{"formula": "clean Mo(110) vs. amorphous SiO2 with 4.1 OH/nm²", "case": "initial uptake of Mo(CO)6 after the inhibitor 1-hexyne (100 Pa; a full layer wherever it stays), precursor partial pressure 10 Pa", "xc": "transition-state theory on r2SCAN+rVV10 (no better than guessing on published processes)", "remark": "this method missed its lab check on sticking probabilities; first steps on ideal surfaces, not a film's selectivity; one patch of a glass that a learned potential made; the slab has a lower form; this approach missed its lab check on selectivity; uptake on Mo(110) may be too low", "log10 of the uptake rate on Mo(110) over that on SiO2 (150 °C)": -61.9, "log10 of the uptake rate on Mo(110) over that on SiO2 (250 °C)": -50.6, "log10 of the uptake rate on Mo(110) over that on SiO2 (350 °C)": -43.0}